Simulation summary

We ran r2SCAN meta-GGA on the (213) surface plane of V₂W (I4/mmm, #139) and found that its E_surf is 3.25 J/m2. We ran r2SCAN meta-GGA on the (001) surface plane of RhTi₂Te₄ (C2/m, #12) and found that its E_surf is 0.27 J/m2. When the (111) surface plane of Cs₅RbPtTe₂ (Amm2, #38) is calculated with r2SCAN+rVV10, the E_surf is 0.30 J/m2. When the (131) surface plane of ScHf₂N (C222₁, #20) is calculated with r2SCAN meta-GGA, the E_surf is 1.79 J/m2. We ran r2SCAN meta-GGA on the (001) surface plane of KSrSiTe₃ (C2/m, #12) (remark: may be polar) and found that its E_surf is 0.60 J/m2. We ran r2SCAN meta-GGA on the (102) surface plane of V₅W₃Re₁₀Al₂ (I4/mmm, #139) and found that its E_surf is 3.64 J/m2. We ran r2SCAN meta-GGA on the (100) surface plane of MgAl₃ (Pm3̄m, #221) and found that its E_surf is 0.96 J/m2. We ran DFT (PBEsol) on the (210) surface plane of ZrIrSi (Pnma, #62) and found that its E_surf is 2.32 J/m2.